Simulation summary

Q: What does r2SCAN+rVV10 give for a neutral vacancy on the Se sublattice (site 2 of 3) in tetragonal Cd<sub>7</sub>Se<sub>5</sub>Te<sub>2</sub> in I-4m2, tetragonal (28-atom host supercell, chemical potentials taken from the elemental phases) (remark: doubtful: it includes the strain energy of another functional's geometry)?
A: The energy of formation is 3.09 eV.

Q: What does DFT (r2SCAN) give for the (0 1 0) face of orthorhombic HfNiGe in Pnma, orthorhombic (film thickness 5.7 Å)?
A: The computed electronic band gap is 0.00 eV.

Task: estimate the hybrid DFT (HSE06) result for the (0 1 0) face of monoclinic In<sub>2</sub>Al<sub>3</sub>P<sub>4</sub>Sb in Cm, monoclinic (film thickness 8.2 Å).
Answer: computed electronic band gap 1.88 eV

Q: What does DFT-PBEsol give for a neutral Ge vacancy (site 5 of 8) in TaW2MoGe8 in Pm (24-atom cell)?
A: The mean outward relaxation of the nearest neighbours around the defect is -0.057 Å and the largest host-atom relaxation distance is 0.272 Å.

Q: What does DFT (r2SCAN) give for As at the Se position (site 2 of 9) in a sheet of HfSn<sub>4</sub>SSe<sub>9</sub> (1 of 18 replaced) (remark: doubtful)?
A: The net magnetic moment of the simulation cell (spin only) is 0.333 μ_B and the max. atomic spin moment m<sub>s</sub> is 0.126 μ_B.

Task: estimate the DFT-PBEsol result for a neutral vacancy on the Zn sublattice in tetragonal VPd<sub>2</sub>Zn in P4/mmm, tetragonal (supercell of 32 atoms).
Answer: near-Fermi-level density of states (DOS, window half-width ≈ 0.4 eV) 0.693 states/eV per atom

Task: estimate the r2SCAN+D3(BJ) result for an atomically thin sheet of orthorhombic TaMoS<sub>4</sub> in Pmma, orthorhombic (1L nanosheet).
Answer: heat of formation -1.07 eV per atom

Task: estimate the SCAN result for the (1 1 0) face of tetragonal NaGaO<sub>2</sub> (sodium gallate) in I-42d, tetragonal (film thickness 5.5 Å).
Answer: ionization energy 5.75 eV

Task: estimate the HISS result for a slab cut parallel to the (110) plane of WIr<sub>3</sub>Co<sub>2</sub> (ca. 8 Å thick, in the ordered crystal's own setting) (remark: doubtful: the run may have ended in a false, metastable or unconverged electronic or spin state).
Answer: net spin moment 0.82 μ_B/atom

Q: What does optPBE-vdW give for a neutral vacancy on the In sublattice in hexagonal V<sub>3</sub>InC<sub>2</sub> in P6<sub>3</sub>/mmc, hexagonal (48-atom host supercell, chemical potentials taken from the elemental phases) (remark: doubtful: it includes the strain energy of another functional's geometry)?
A: The energy of formation is 0.92 eV.

Q: What does DFT (r2SCAN) give for Ga at the Mg position in antifluorite magnesium germanide in Fm-3m, cubic (1 of 32 replaced) (remark: doubtful)?
A: The net magnetic moment of the simulation cell (spin only) is 0.019 μ_B and the max. atomic spin moment m<sub>s</sub> is 0.000 μ_B.

Task: estimate the sX-LDA result for Mo at the Zn position (site 2 of 4) in 8H-zinc sulfide (1 of 24 replaced).
Answer: computed width of the largest electronic gap close to E<sub>F</sub> 1.697 eV and computed gap between the highest occupied and lowest unoccupied levels 1.019 eV
Experiment gives undoped ZnS (8H, P63mc) a band gap of 3.83 eV.

Q: What does DFT-PBEsol give for Ge at the C position (next to 6 Cr) in trigonal TaCrGaC in P-3m1, trigonal (1 of 8 replaced)?
A: The near-Fermi-level density of states (DOS, window half-width ≈ 0.4 eV) is 0.652 states/eV per atom, the spin polarisation of the electronic states near the Fermi level is 1.45 %, the net magnetic moment of the simulation cell (spin only) is 0.744 μ_B and the max. atomic spin moment m<sub>s</sub> is 0.366 μ_B.

Task: estimate the DFT-PBEsol result for the (010) surface of CrCo5 in Cm (4.9 Å film).
Answer: near-Fermi-level density of states (DOS, window half-width ≈ 0.2 eV) 1.364 states/eV per atom, spin polarisation of the electronic states near the Fermi level -45.02 % and max. atomic spin moment m<sub>s</sub> 1.768 μ_B

Task: estimate the DFT-PBEsol result for the (11-20) face of hexagonal SrPtAs in P-6m2, hexagonal (film thickness 4.3 Å).
Answer: work function φ 3.55 eV

Task: estimate the optB88-vdW result for Au at the Pd position (next to 3 Ca and 6 In) in trigonal CaPdIn in P31m, trigonal (1 of 9 replaced).
Answer: near-Fermi-level density of states (DOS, window half-width ≈ 0.4 eV) 0.499 states/eV per atom

Q: What does DFT (r2SCAN) give for Ti10PdSb5 in C2?
A: The near-Fermi-level density of states (DOS, window half-width ≈ 0.4 eV) is 0.857 states/eV per atom.

Q: What does DFT-PBEsol give for monoclinic LiRhZn in Pm, monoclinic?
A: The cell volume per atom is 12.8 A^3/atom.

Q: What does hybrid DFT (HSE06) give for the (0 0 1) face of orthorhombic Y<sub>3</sub>Co in Pnma, orthorhombic (film thickness 12.3 Å)?
A: The work function φ is 3.24 eV.

Task: estimate the rev-vdW-DF2 result for Ca4IrO6 in R-3c.
Answer: computed width of the largest electronic gap close to E<sub>F</sub> 2.494 eV and computed gap between the highest occupied and lowest unoccupied levels 0.000 eV

Task: estimate the r2SCAN+rVV10 result for tetragonal ordered Sc<sub>0.625</sub>Al<sub>0.375</sub>N in P4mm, tetragonal.
Answer: heat of formation -1.87 eV per atom

Q: What does BLYP give for the neutral Rh vacancy (V_{Rh}) in Ca2RhGeSn in C2/m (30-site supercell, all Δμ = 0 relative to the elemental phases) (remark: doubtful: it includes the strain energy of another functional's geometry)?
A: The energy of formation is 1.80 eV.

Task: estimate the DFT (r2SCAN) result for monoclinic Hf<sub>2</sub>ZrTiO<sub>2</sub> in C2/m, monoclinic.
Answer: heat of formation -1.91 eV per atom

Q: What does vdW-DF3-opt1 give for a neutral As antisite on the P site in tetragonal CaNi<sub>4</sub>AsP<sub>2</sub> in P4/mmm, tetragonal (32-atom host supercell, chemical potentials taken from the elemental phases) (remark: doubtful: it includes the strain energy of another functional's geometry)?
A: The energy of formation is 0.68 eV.